Computed values

We ran B3LYP-D4/C-PCM on the second intermediate in the aqueous cleavage of the Si-Ge bond of SiH(OH)2-GeH3 (a cluster model of SiGe) by OH⁻ (3 further explicit waters, etchant at 1 mol/L, associative path; at this point: with the bond broken and a new group on the center) and found that its Si(central)–Ge(leaving) bond length is 4.258 angstrom.

When the second transition state in the aqueous cleavage of the Si-Ge bond of Si(OH)3-GeH3 (a cluster model of SiGe) by F⁻ (3 further explicit waters, etchant at 1 mol/L, associative path; at this point: Si-Ge breaks) is calculated with B3LYP-D4/C-PCM, the Si(central)–Ge(leaving) bond length is 2.936 angstrom and the imaginary frequency (absolute value) is 100 cm⁻¹.

When the transition state in the aqueous oxidation of the Si-Ge bond of SiH2(GeH3)-GeH3 (a cluster model of SiGe) by H2O2 with HCl (3 further explicit waters, etchant at 1 mol/L, its parts already together, one-step oxidation; at this point: Si-O forms, Ge-O forms, Si-Ge breaks, O-O breaks and H transfer) is calculated with B3LYP-D4/C-PCM, the Si(central)–Ge(leaving) bond length is 2.495 angstrom, the imaginary frequency (absolute value) is 604 cm⁻¹, the bond-forming Si–O distance is 2.165 angstrom and the ∠(forming bond, bond to LG) is 69 degrees.

We ran B3LYP-D4/C-PCM on the second transition state in the aqueous cleavage of the Si-Ge bond of Si(OSiH3)(GeH3)2-GeH3 (a cluster model of SiGe under its native oxide) by OH⁻ (3 further explicit waters, etchant at 1 mol/L, associative path; at this point: Si-Ge breaks) and found that its Si(central)–Ge(leaving) bond length is 3.160 angstrom and its imaginary frequency (absolute value) is 52 cm⁻¹.

We ran B3LYP-D4/C-PCM on the first transition state in the aqueous oxidation of the Si-Ge bond of Si(OSiH3)(GeH3)2-GeH3 (a cluster model of SiGe under its native oxide) by H2O2 (3 further explicit waters, etchant at 1 mol/L, multistep oxidation; at this point: Si-O forms and 2 H transfers) and found that its Si(central)–Ge(leaving) bond length is 2.405 angstrom, its imaginary frequency (absolute value) is 451 cm⁻¹, its bond-forming Si–O distance is 1.998 angstrom and its ∠(forming bond, bond to LG) is 84 degrees.

When the second transition state in the aqueous cleavage of the Si-Ge bond of SiH(OH)2-GeH3 (a cluster model of SiGe) by F⁻ (3 further explicit waters, etchant at 1 mol/L, associative path; at this point: Si-Ge breaks) is calculated with B3LYP-D4/C-PCM, the Si(central)–Ge(leaving) bond length is 2.997 angstrom and the imaginary frequency (absolute value) is 102 cm⁻¹.

We ran B3LYP-D4/C-PCM on the first transition state of Si-Ge bond breaking in the wet etching of SiGe by aqueous HF₂⁻ (cluster model Si(OH)₃-GeH₃) (3 further explicit waters, etchant at 1 mol/L, associative path; at this point: Si-F forms and H transfer) and found that its Si(central)–Ge(leaving) bond length is 2.383 angstrom, its imaginary frequency (absolute value) is 104 cm⁻¹, its bond-forming Si–F distance is 2.118 angstrom and its ∠(forming bond, bond to LG) is 80 degrees.

When the second transition state in the aqueous oxidation of the Si-Ge bond of Si(OH)3-GeH3 (a cluster model of SiGe) by peracetic acid (3 further explicit waters, etchant at 1 mol/L, multistep oxidation; at this point: H transfer) is calculated with B3LYP-D4/C-PCM, the Si(central)–Ge(leaving) bond length is 2.420 angstrom and the imaginary frequency (absolute value) is 567 cm⁻¹.